monoclinic intermetallic Ca3NiZn [C2/m] by r²SCAN => heat of formation -0.09 eV atom⁻¹
trigonal cesium thallium molybdenum oxide CsTlMo2O8 [P-3m1] by r²SCAN => effective mass of electrons 8.80 m_0